DFT results

crystal & symmetry & case & method & remark & result \\
\hline
In$_{10}$N$_{2}$As$_{5}$PSb$_{2}$ & Pm & - & PET-OMAD-S (machine-learned potential) & - & cell volume per atom 26.3 Å^3/atom \\
NaCl-type InAs & - & Sn on the In site, on 1 of 16 sublattice sites & MACE-MPA-0 (machine-learned potential) & - & substitutional energy -0.06 eV \\
Cu$_{2}$CdSnS$_{3}$Se & Cm & neutral S vacancy defect (site 1 of 2), 32-atom host supercell, chemical potentials taken from the elemental phases & PBEsol+D3 & doubtful: it includes the strain energy of another functional's geometry & E$_{form}$ 2.26 eV \\
FeAl & Imma & (001) surface, 12.2 Å film & r²SCAN+rVV10 & - & mean density of states in a window of roughly ±0.2 eV centred on E$_{F}$ 0.507 states/eV per atom; spin polarisation near the Fermi level -32.58 %; largest local spin magnetic moment μ$_{spin}$ 2.755 μ_B \\
Pt-Pd-Ni compound Pt$_{4}$PdNi$_{5}$ & P4/mmm & (101) face, d$_{slab}$ = 10.6 Å & HSE06 & - & mean density of states in a window of roughly ±0.2 eV centred on E$_{F}$ 0.318 states/eV per atom; spin polarisation near the Fermi level -25.60 %; largest local spin magnetic moment μ$_{spin}$ 1.457 μ_B \\
Ti-Co compound TiCo & Pnma & (010) face, d$_{slab}$ = 6.1 Å & HSE06 & - & mean density of states in a window of roughly ±0.2 eV centred on E$_{F}$ 0.686 states/eV per atom \\
In$_{4}$AlPSb$_{4}$ & I$\bar{4}$m2 & - & HSE06 & - & computed E$_{g}$ 0.63 eV \\
Ba-Sr-Ca compound BaSr$_{8}$Ca$_{4}$ & I4/m & (100) face, d$_{slab}$ = 22.1 Å & SOGGA & doubtful: it includes the strain energy of another functional's geometry & E$_{surf}$ 0.48 J/m² \\
strontium tantalum oxide SrTa$_{2}$O$_{6}$ & P$\bar{3}$1m & (10$\bar{1}$1) face, d$_{slab}$ = 10.4 Å & HSEsol+SOC & doubtful: it includes the strain energy of another functional's geometry & E$_{surf}$ 0.79 J/m² \\
CdInPSe & R3m & - & r²SCAN+D4 & - & directional harmonic mean hole mass ⟨1/m$_{h}$*⟩⁻¹ 0.184 m_0 \\
Ba6PN2 & C2/m & (010) surface, 6.2 Å film & HSE06 & - & computed E$_{g}$ 0.00 eV \\
Sc-Pt-Al compound ScPt$_{6}$Al & P4/mmm & neutral Pt-on-Al antisite, cell size N$_{atoms}$ = 32 & r²SCAN & - & mean outward NN displacement Δr around the defect 0.025 Å; maximum host-atom displacement 0.040 Å \\
La-In-Ga compound La$_{2}$InGa & P4/mmm & Zn on the Ga site, on 1 of 8 sublattice sites & MACE-MPA-0 (machine-learned potential) & - & substitutional energy 0.45 eV \\
sodium cadmium arsenide NaCdAs & Pnma & (001) face, d$_{slab}$ = 4.0 Å & HSE06 & doubtful: it includes the strain energy of another functional's geometry & E$_{surf}$ 0.40 J/m² \\
yttrium platinum gallium silicide YPt$_{2}$GaSi & P4/nmm & (100) face, d$_{slab}$ = 6.2 Å & GGA-PBEsol & - & E$_{vac}$ − E$_{F}$ 4.19 eV \\
AlBN$_{2}$ & P$\bar{4}$m2 & neutral N vacancy defect (next to 4 B), 32-atom host supercell, chemical potentials taken from the elemental phases & r²SCAN & - & E$_{form}$ 6.64 eV \\